Simulation summary

Task: estimate the WC result for LiTlC (lithium thallium carbide) (F$\bar{4}$3m, no. 216).
Answer: lowest optical phonon at the zone centre (negative if imaginary) 317.9 cm⁻¹

Q: What does DFT (r2SCAN) give for the W-Mo-Pt compound WMoPt$_{4}$ (P4/mmm, no. 123) (+2.4% axial strain in the [001] direction)?
A: The mean transverse strain is -0.699 %.

Q: What does hybrid DFT (HSE06) give for Ag$_{2}$VPO$_{6}$ (C2/m, no. 12) (-1% (010) biaxial strain)?
A: The calculated smallest direct gap is 3.255 eV.

Q: What does PET-MAD-S 1.6+D3(BJ) (machine-learned potential) give for triclinic As2OSeS (P1) (biaxially strained by -2.4% in the (010) plane, cell otherwise fixed)?
A: The lowest optical phonon at the zone centre (negative if imaginary) is 46.62 cm⁻¹.

Q: What does DFT (r2SCAN) give for RbAgO$_{2}$ (rubidium silver oxide) (Pmmm, no. 47)?
A: The lowest optical phonon at the zone centre (negative if imaginary) is 77.68 cm⁻¹.

Q: What does LDA+SOC give for FrAu$_{3}$S$_{2}$ (francium gold sulfide) (P$\bar{3}$m1, no. 164) (remark: doubtful)?
A: The mean electron mass is 0.28 m_e.

Q: What does rSCAN give for NaNbS$_{2}$ (sodium niobium sulfide) (P$\bar{6}$m2, no. 187)?
A: The calculated band gap is 0.67 eV.

Q: What does PET-OMat-S (machine-learned potential) give for the Ir-Cu-Ga compound Ir$_{2}$CuGa (Fm$\bar{3}$m, no. 225)?
A: The energy of formation is -0.14 eV/atom.

Task: estimate the vdW-DF2 result for Ti5HfCN5 (P3m1).
Answer: density of states within about 0.4 eV of the Fermi level 0.434 states/eV per atom

Q: What does hybrid DFT (HSE06) give for LaRhTe (lanthanum rhodium telluride) (F$\bar{4}$3m, no. 216) (remark: doubtful: it includes the strain energy of another functional's geometry)?
A: The energy of formation is -1.43 eV/atom.

Q: What does DFT (r2SCAN) give for the Zr-Ti-Ag compound ZrTi$_{3}$Ag$_{4}$ (P4mm, no. 99)?
A: The density of states within about 0.2 eV of the Fermi level is 0.578 states/eV per atom.

Task: estimate the hybrid DFT (HSE06) result for Pt2FePd5 (I4/mmm).
Answer: volume 14.8 Å³/atom

Task: estimate the optB88-vdW result for BSe (R-3m).
Answer: volume 16.6 Å³/atom

Task: estimate the DFT (r2SCAN) result for Ga$_{2}$AlN$_{3}$ (gallium aluminum nitride) (I$\bar{4}$m2, no. 119).
Answer: volume 11.1 Å³/atom

Task: estimate the hybrid DFT (HSE06) result for the Mo-Rh-Co compound Mo$_{2}$RhCo (Pmmm, no. 47) (+2.4% axial strain in the [001] direction).
Answer: lowest optical phonon at the zone centre (negative if imaginary) 147.1 cm⁻¹

Task: estimate the DFT (r2SCAN) result for SrMg2Sn2 (I4/mmm).
Answer: density of states within about 0.2 eV of the Fermi level 0.401 states/eV per atom, shear modulus (Hill average) 5.66 GPa, Young's modulus (Hill average) 16.15 GPa, elastic constant C11 42.87 GPa, elastic constant C12 36.15 GPa and elastic constant C13 30.40 GPa

Q: What does HISS give for the Sc-Nb-Mg compound ScNb$_{2}$Mg (P4/mmm, no. 123)?
A: The volume is 19.6 Å³/atom.

Task: estimate the hybrid DFT (HSE06) result for the Ta-Rh compound Ta$_{4}$Rh$_{3}$ (P6/mmm, no. 191).
Answer: calculated band gap 0.00 eV

Task: estimate the DFT (r2SCAN) result for HgScAu$_{2}$Si$_{2}$ (mercury scandium gold silicide) (P$\bar{6}$m2, no. 187) (+4.5% biaxial strain parallel to (0001), zero out-of-plane strain).
Answer: lowest optical phonon at the zone centre (negative if imaginary) 24.81 cm⁻¹

Task: estimate the PET-OMat-S (machine-learned potential) result for the Zr-Pd-Al compound Zr$_{2}$PdAl$_{2}$ (P4/mbm, no. 127).
Answer: lowest optical phonon at the zone centre (negative if imaginary) 60.32 cm⁻¹

Task: estimate the HSE06+D3 result for Zn2Al2Se5 (P-3m1).
Answer: lowest optical phonon at the zone centre (negative if imaginary) -62.71 cm⁻¹

Task: estimate the PET-OMAD-S (machine-learned potential) result for TiSi$_{5}$C$_{6}$ (P3m1, no. 156).
Answer: elastic constant C44 75.34 GPa, Poisson's ratio (Hill average) 0.251, longitudinal speed of sound in a polycrystal 10.36 km/s, transverse speed of sound in a polycrystal 5.979 km/s and elastic Debye temperature 894.7 K

Task: estimate the DFT (PBEsol) result for Ca4BiTe2I (I4/mmm).
Answer: volume 32.1 Å³/atom

Task: estimate the r2SCAN+rVV10 result for CdHg$_{2}$Zn$_{2}$O$_{5}$ (cadmium mercury zinc oxide) (R3m, no. 160) (remark: doubtful: it includes the strain energy of another functional's geometry).
Answer: energy of formation -0.95 eV/atom